Within RPBE, a single Ni adatom on Ni(111) under 3% biaxial tensile strain is found to have a nearest-neighbour distance to Ni at the saddle point for the most facile hop of 2.27 Å, an elevation above the unadsorbed surface's outermost atom at the activated state of the easiest hop of 1.74 Å, a Bader charge at the saddle point of the lowest-barrier hop of 0.04 e and a Hirshfeld spin moment (absolute value) of the diffusing adatom at the top of the lowest hopping barrier of 0.91 μ_B.